Calculated properties

According to r2SCAN, a Li substitutional on Zn ($\mathrm{Li_{Zn}}$) (site 3 of 3) in ordered Mg$_{0.375}$Cd$_{0.25}$Zn$_{0.375}$O (space group Pm) (on 1 of 6 sublattice sites) has a substitution energy of 1.39 eV.
At the PBEsol level, a Cu substitutional on Si ($\mathrm{Cu_{Si}}$) in β-O$_{4}$SiSr$_{2}$ (on 1 of 4 sublattice sites) shows a substitution energy of 9.83 eV.
According to PET-MAD-S 1.6 (machine-learned potential), Cu substituting for Pd in Zr2PtPdAl2 (space group P-6m2) (1 in 6) has a substitution energy of 1.01 eV.
According to PBEsol, an I substitutional on Te ($\mathrm{I_{Te}}$) in A15 Nb$_{3}$Te (on 1 of 8 sublattice sites) has a substitution energy of 1.80 eV.
According to PBEsol, a Sn substitutional on Zr ($\mathrm{Sn_{Zr}}$) (next to 3 C and 3 N) in C$_{3}$Hf$_{5}$N$_{4}$Zr$_{2}$ (space group Cm) (on 1 of 6 sublattice sites) has a substitution energy of 5.84 eV.
At the optPBE-vdW level, a Ni substitutional on vanadium ($\mathrm{Ni_{V}}$) (site 2 of 2) in AuC$_{2}$SV$_{4}$ (space group P$\bar{6}$m2) (on 1 of 16 sublattice sites) (remark: doubtful: it includes the strain energy of another functional's geometry) shows a substitution energy of 1.61 eV.
According to PET-OMAD-S (machine-learned potential), a Ge substitutional on In ($\mathrm{Ge_{In}}$) (site 2 of 3) in ordered Mg$_{0.5}$Zn$_{1.5}$LaIn$_{2}$ (space group C222) (on 1 of 12 sublattice sites) has a substitution energy of -0.02 eV.
At the optB88-vdW level, a K substitutional on Sr ($\mathrm{K_{Sr}}$) in Ge$_{3}$Mg$_{4}$Sr (space group P4/mmm) (on 1 of 4 sublattice sites) (remark: doubtful: it includes the strain energy of another functional's geometry) shows a substitution energy of 0.90 eV.
At the MACE-MPA-0 (machine-learned potential) level, a substitutional Mn impurity ($\mathrm{Mn_{Ge}}$) (site 1 of 2) in ST12 Ge (on 1 of 48 sublattice sites) shows a substitution energy of 1.21 eV.
At the r2SCAN level, a C substitutional on O ($\mathrm{C_{O}}$) (4-fold site) in post-perovskite GeMgO$_{3}$ (space group Cmcm) (on 1 of 30 sublattice sites) shows a substitution energy of 8.38 eV.
According to HSE06, a P substitutional on Al ($\mathrm{P_{Al}}$) in sapphire (Al$_{2}$O$_{3}$) (on 1 of 16 sublattice sites) has a substitution energy of 7.52 eV.
At the r2SCAN level, a Rh substitutional on In ($\mathrm{Rh_{In}}$) in pyrochlore Ge$_{2}$In$_{2}$O$_{7}$ (on 1 of 8 sublattice sites) shows a substitution energy of 3.84 eV.